Simulation summary

formula  system  theory  remark  Arrhenius activation energy of the reaction from the adsorbed state (250 °C) [eV]  log10 of the rate constant of the reaction from the adsorbed state in s⁻¹ (250 °C)  log10 of the reverse rate constant in s⁻¹ (250 °C)
a-HfO₂ (6.7 OH/nm²)  reaction O-H* + HfCl4 → O-HfCl3* + HCl at a full inhibitor layer of imidazole (bound by imidazole + OH* → C3H3N2* + H2O; 3.3 per nm²), 1.19 nm² supercell, gas pressure 10 Pa  transition-state theory on optB88-vdW//r2SCAN+rVV10  not checked against measurements; an unconfirmed saddle; one patch of a glass that a learned potential made; with estimated vibrations  1.28  0.8  9.1